Computed values

solid Ga(dmap)2Cl, molecular crystal, space group P-1, 2 formula units per primitive cell; rev-vdW-DF2; shortest intermolecular d(Ga···C) 4.34 Å